DFT results

intralayer W_i in freestanding 1L-WSe2 (2H, biaxial strain ε = +4%) / HSE (remark: not checked against measurements) / formation enthalpy of the neutral defect with respect to bcc W 3.07 eV / formation energy of the neutral defect under W-rich conditions 3.07 eV / formation energy of the neutral defect under Se-rich conditions 4.87 eV
Ti on Mo's site beside O on S's site in free-standing monolayer 2H-MoS2 / rev-vdW-DF2 (remark: a lower bound, as the guest's own compounds aren't counted; not checked against measurements) / ΔE_f(D⁰) for Mo-rich growth, with hcp Ti and O2 gas as the Ti and O reservoirs -3.22 eV / ΔE_f(D⁰) for S-rich growth, with hcp Ti and O2 gas as the Ti and O reservoirs -4.55 eV
sulfur atom replacing tungsten in a free-standing 2H-WS2 monolayer / rev-vdW-DF2 (remark: not checked against measurements) / formation energy when neutral (from α-S and bcc W) 5.91 eV / formation energy of the neutral defect under W-rich conditions 7.16 eV / formation energy of the neutral defect under S-rich conditions 3.42 eV